At the revPBE+D3 level, trigonal Se (P3221) shows an effective mass of electrons of 0.12 m_e.
At the LDA level, Ga2ScAlO6 (P1) ((100) in-plane biaxial strain of +1%) shows an effective mass of electrons of 0.35 m_e.
According to PBE, cubic perovskite strontium titanium oxide has an effective mass of electrons of 0.59 m_e. Experiment gives SrTiO3 (Pm-3m) an electron mass of 1.3 m_e (density-of-states, degenerate n-type, Schottky barrier tunnelling).
According to PBE, barium indium niobate (Ba2InNbO6) (P4/mmm) ((001) in-plane biaxial strain of +0.5%) (remark: doubtful: the gap is so narrow that the bands may be inverted) has an effective mass of electrons of 0.47 m_e.
At the PBEsol level, In2Ga2AlAs5 (C2) (remark: doubtful: the gap is so narrow that the bands may be inverted) shows an effective mass of electrons of 0.02 m_e.
According to PBE, ZnIn2SiO6 (R-3) has an effective mass of electrons of 0.21 m_e.
According to PBE+D3(BJ), BeZnS2 (P3m1) has an effective mass of electrons of 0.64 m_e.
At the r2SCAN level, β-cristobalite silicon dioxide (Fd-3m) (uniaxially strained by +1.2% along [001]) shows an effective mass of electrons of 0.60 m_e. Experiment gives SiO2 (amorphous) an electron mass of 0.5 m_e (film, tunnelling effective mass, thermally grown thin oxide, Fowler-Nordheim tunnelling).
At the r2SCAN+rVV10 level, InGa3Se3S (P3m1) ((0001) in-plane biaxial strain of -1%) shows an effective mass of electrons of 0.17 m_e.
At the PBEsol level, alpha-silicon nitride (P31c) ((0001) in-plane biaxial strain of +1.5%) shows an effective mass of electrons of 0.72 m_e. Measurements on Si3N4 (amorphous) find an electron mass of 0.5 m_e (film, approximate value).
At the PBEsol level, rutile hafnium dioxide (P4_2/mnm) (uniaxially strained by +1% along [110]) shows an effective mass of electrons of 0.73 m_e.
According to r2SCAN, magnesium orthogermanate (Mg2GeO4) (P-3m1) (uniaxially strained by -0.8% along [11-20]) has an effective mass of electrons of 0.40 m_e.